First-principles data

* AlN with dual cation substitution by Ca (8.33%) and Hf (8.33%) in the layered-hexagonal (h-BN-type) phase, layers held planar, Al₄₀Ca₄Hf₄N₄₈ SQS supercell, one configuration, coherent with wurtzite (0001) at -1% biaxial strain: HSE06 on r²SCAN+rVV10 geometries (remark: not checked against measurements) highest filled level relative to the wurtzite film's (aligned at the anions) 0.86 eV, lowest empty level relative to the wurtzite film's (aligned at the anions) 0.17 eV
* GaN with dual cation substitution by Mg (8.33%) and Hf (8.33%) in the layered-hexagonal (h-BN-type) phase, layers held planar, Ga₄₀Mg₄Hf₄N₄₈ SQS supercell, one configuration, coherent with wurtzite (0001) at -2% biaxial strain: HSE06 on r²SCAN+rVV10 geometries (remark: not checked against measurements) highest filled level relative to the wurtzite film's (aligned at the anions) 0.20 eV, lowest empty level relative to the wurtzite film's (aligned at the anions) 0.03 eV